Simulation summary

harmonic transition-state theory on r²SCAN+rVV10//rev-vdW-DF2 gives the decomposition of adsorbed MoOBr3 to adsorbed MoBr3 and adsorbed O on the silicon-terminated (10-11) face of hexagonal MoSi2 (remark: the same calculation in rev-vdW-DF2 missed its lab check on barriers; the surface itself rearranges; further bonds break past the saddle) a log10 of the forward rate constant in s⁻¹ (200 °C) of 2.8, a log10 of the forward rate constant in s⁻¹ (300 °C) of 4.5, a log10 of the forward rate constant in s⁻¹ (400 °C) of 5.8 and a log10 of the backward rate constant in s⁻¹ (300 °C, per site at unit coverages) of 2.8. hybrid DFT (HSE06) gives the (V_Ga–In_Ga) defect complex in β-gallia (charge -2, spin 1/2, on the Ga site with 4 O at a mean 1.84 Å and the Ga site with 6 O at a mean 2.00 Å, about Cs symmetry, nucleus: Ga with 6 O at 1.91 to 2.11 Å, 1.97 Å from the atom with the most spin, mean of 2 alike) (remark: the isotropic part lacks core polarization) a principal ⁶⁹Ga hyperfine value (smallest in size) of -84.1 MHz, a principal ⁶⁹Ga hyperfine value (middle in size) of -84.7 MHz and a principal ⁶⁹Ga hyperfine value (largest in size) of -86.4 MHz. rev-vdW-DF2 gives subsurface N (interstitial) at stepped Rh(211) (1.4 N atoms/nm², most stable site up to 2.15 Å deep) (remark: this method missed its lab check on pure metals) an absorption energy (N taken from gaseous NH3 minus 3/2 H2, negative if exothermic) of 1.43 eV and an energy relative to N on the surface of 1.36 eV. rev-vdW-DF2//r²SCAN+rVV10 predicts that the reaction N-SiH(NH2)2* + NH3 → N-Si(NH2)3* + H2 (co-reactant's ligand exchange; following N-H* + SiH2Cl2 → N-SiH2Cl* + HCl and then N-SiH2Cl* + NH3 → N-SiH2(NH2)* + HCl and then N-SiH2(NH2)* + NH3 → N-SiH(NH2)2* + H2; the grafted Si is bonded to one NH of the surface) on β-Si3N4(0001) functionalized with 6.0 NH2 and 6.0 NH per square nanometer (1.50 nm² cell) (remark: r2SCAN+rVV10 missed its lab check on barriers; a higher saddle may lie on the way) has an activation barrier (from the adsorbed state) of 1.60 eV, a transition-state energy (relative to the separated reactants) of 1.25 eV and a reverse barrier (from the adsorbed products) of 1.80 eV. DFT (r2SCAN) predicts that the Ru_Cd defect in cadmium telluride (net spin 1 μB at charge +1 and 2 μB at charge 0, in a metastable form at charge 0) (remark: such energies were too low in their lab check) has a vertical emission energy if radiative (electron capture at charge +1) of 0.43 eV, a vertical photoionization energy (electron release from charge 0) of 0.89 eV, a vertical emission energy if radiative (hole capture at charge 0) of 0.29 eV and a vertical photoionization energy (hole release from charge +1) of 0.74 eV. DFT (LDA) gives Ba-doped rock-salt SrO (4 Ba replacing Sr in 16 formula units) (one quasi-random cell, stress-free, space group P1, pseudocubic axes a ≤ b ≤ c) (remark: not checked against measurements) a lattice constant a of 5.166 Å, a lattice constant b of 5.167 Å, a lattice constant c of 5.169 Å, a volume per formula unit of 34.49 Å³ and a largest deviation of a cell angle from 90° of 0.2 degrees. CCSD(T)//ωB97X-D3(BJ) predicts that the gas-phase dissociative electron attachment e⁻ + Co(allyl)(CO)2 → Co(allyl)(CO)⁻ + CO (remark: not checked against measurements; some of this molecule's thresholds have a large triples correction; spin-contaminated) has a thermochemical threshold energy at 0 K of 0.89 eV. hybrid DFT (HSE06) gives Zn on Al's site next to a vacancy of Al in wurtzite AlN (P63mc) (charge -1, spin 3/2, about Cs symmetry, nucleus: Zn with 4 N at 1.97 to 2.03 Å, part of the defect, 1.97 Å from the atom with the most spin) (remark: the isotropic part lacks core polarization) an isotropic ⁶⁷Zn hyperfine coupling a of -6.13 MHz and an axial ⁶⁷Zn hyperfine coupling b (A∥ = a + 2b) of 0.91 MHz.